Calculated properties

With r2SCAN-L, we obtain for orthorhombic Co1 Ta15 (Cmmm) a density of electronic states g(E) within roughly 0.4 eV on either side of the Fermi level of 1.144 states/eV per atom.
With MACE-MPA-0 (machine-learned potential), we obtain for monoclinic Nb1 O6 Pb2 Sc1 (C2/m) a mean atomic volume of 13.8 Å³ per atom.
Calculations on monoclinic Ga4 S3 Se1 (C2/m) (C2/m atomic arrangement with 44% mixed pairs) with BLYP (remark: doubtful: it includes the strain energy of another functional's geometry) yield an energy relative to the ordered Cm structure of -0.685 meV atom⁻¹.
With GLLB-SC, we obtain for trigonal Ca1 Sn2 Te3 (P-3m1) (biaxial ε∥ = -1%, (0001) plane) an orientationally averaged effective hole mass (harmonic average) of 0.162 m_e.
With PET-MAD-S 1.6 (machine-learned potential), we obtain for cubic I6 K2 Sn1 (Fm-3m) an incompressibility of 12 GPa.
Calculations on tetragonal Au1 Ti2 V1 (P4_2/mmc) with HSE06 yield a formation energy of -0.23 eV/atom.
Calculations on monoclinic Pb2 S7 Se1 Zr2 (Cm) (P = 4 GPa) with PBEsol yield a density of electronic states g(E) within roughly 0.4 eV on either side of the Fermi level of 0.273 states/eV per atom.
Calculations on monoclinic Co1 Ga2 Ni1 (Pm) with LDA (remark: doubtful: it includes the strain energy of another functional's geometry) yield a formation energy of -0.23 eV/atom.
Calculations on NbCo4Al3 (I4/mmm) (+2% biaxial strain in the (001) plane, other dimensions held) with MACE-MPA-0 (machine-learned potential) yield an energy relative to the unstrained structure of 11.96 meV atom⁻¹ and a half-trace of the in-plane stress tensor (compression negative) of 7.359 GPa.
Calculations on trigonal As1 O6 Pb1 Sb1 (P312) (at the lattice parameters of BaSbAsO6) with PBEsol yield a Debye temperature ΘD from the average sound velocity of 339.3 K.
Calculations on tetragonal As2 Ba1 Co6 (P4/mmm) with MGGAC yield a density of electronic states g(E) within roughly 0.2 eV on either side of the Fermi level of 0.598 states/eV per atom, a spin polarization near the Fermi level of -45.17 % and a maximum atom-resolved spin moment of 2.099 μB.
With MACE-MPA-0 (machine-learned potential), we obtain for TiPd3 (Pmmn) (+3% biaxial strain in the (001) plane) an energy relative to the unstrained structure of 21.00 meV atom⁻¹ and a half-trace of the in-plane stress tensor (compression negative) of 6.946 GPa.
With r2SCAN+D3(BJ), we obtain for triclinic C24H16F4I2N2 (P-1) (ε = +2.4% along [010], all other strain components zero) (remark: doubtful) an effective mass of electrons of 6.53 m_e.
Calculations on UBi2O6 (P-3m1) (+1.5% biaxial strain in the (0001) plane) with r2SCAN yield a total (electronic + ionic) dielectric constant of 48.1.
Calculations on monoclinic Cd1 Pb3 S3 Se3 Zn2 (Cm) with HSE06 yield a calculated minimum direct band gap of 2.078 eV.
With MACE-MPA-0 (machine-learned potential), we obtain for hexagonal B6 Cr1 V2 (P6/mmm) a mean atomic volume of 7.7 Å³ per atom.
With HSE06+D3, we obtain for rhombohedral S (R-3) (biaxial ε∥ = -2.25%, (11-20) plane) a volumetric mass density of 2.118 g/cc, an average nearest-neighbor distance of 2.043 angstrom, a minimum first-shell coordination distance d_min of S of 2.043 angstrom and a d_max from S to its first coordination shell of 2.044 angstrom. As measured, unstrained S (epsilon rhombohedral (S6 rings), R-3) has a density of 2.14 g/cm³.
Calculations on SiSn (I-4) (-0.8% biaxial strain in the (001) plane) with HSE06 yield a calculated electronic band gap of 0.94 eV.
Calculations on rhombohedral As4 Ga3 In4 Sb3 (R3m) (P = 6 GPa) with optPBE-vdW (remark: doubtful: the gap is so narrow that the bands may be crossed or inverted) yield a calculated minimum direct band gap of 0.097 eV.
With LDA, we obtain for Ga4NP3 (P3m1) (+1% uniaxial strain along [1-100]) a mean atomic volume of 17.9 Å³ per atom.
With rev-vdW-DF2, we obtain for monoclinic Pt1 S2 Se6 Zr3 (P2/m) a mean atomic volume of 23.5 Å³ per atom.
Calculations on tetragonal Ge1 Ni9 Sb2 (P4/mmm) (-3% strain applied along the [001] axis) with PET-OMat-S (machine-learned potential) yield a mean atomic volume of 12.3 Å³ per atom.
Calculations on monoclinic Na1 P3 (C2/m) with PBEsol yield a median optical excitation energy of 1.304 eV.
With r2SCAN, we obtain for rhombohedral Cd4 Se5 Sn1 (R-3m) (at the lattice parameters of Cd4SnS5) a density of electronic states g(E) within roughly 0.2 eV on either side of the Fermi level of 0.112 states/eV per atom.
With AM05, we obtain for tetragonal Cu1 Hf1 Ru2 (P4/mmm) a density of electronic states g(E) within roughly 0.2 eV on either side of the Fermi level of 1.172 states/eV per atom and a mean Fermi speed of 3.242 10⁵ m/s.
With BLYP, we obtain for tetragonal Co2 Ni1 W1 (P4/mmm) (-1.2% strain applied along the [001] axis) a calculated electronic band gap of 0.00 eV.
With PBEsol, we obtain for WIr5Al4 (P4/mmm) a mean atomic volume of 13.6 Å³ per atom.
With r2SCAN, we obtain for hexagonal As1 S1 (P6_3mc) a density of electronic states g(E) within roughly 0.2 eV on either side of the Fermi level of 0.781 states/eV per atom and a mean Fermi speed of 3.856 10⁵ m/s.
With r2SCAN, we obtain for tetragonal O6 Pb2 Tc1 Zn1 (I4/m) a volumetric mass density of 8.962 g/cc, an average nearest-neighbor distance of 2.063 angstrom, a cell length a of 5.535 angstrom, a unit-cell parameter c of 8.149 angstrom and a mean distance d_avg of the 6 nearest atoms from the Tc site of 1.914 angstrom.
With r2SCAN, we obtain for tetragonal Pd8 Te1 (I4/mmm) (+1.5% strain applied along the [110] axis) a density of electronic states g(E) within roughly 0.2 eV on either side of the Fermi level of 0.997 states/eV per atom, an energy relative to the unstrained structure of 0.179 meV atom⁻¹ and an axial stress under uniaxial loading (tensile positive) of 0.351 GPa.
With BLYP, we obtain for orthorhombic Al1 Ca2 Pt2 (Immm) (-0.75% strain applied along the [001] axis) a mean atomic volume of 22.3 Å³ per atom.
With BEEF-vdW, we obtain for trigonal Ba3 Nb2 Ni1 O9 (P-3m1) (-2.25% strain applied along the [11-20] axis) a calculated electronic band gap of 1.53 eV.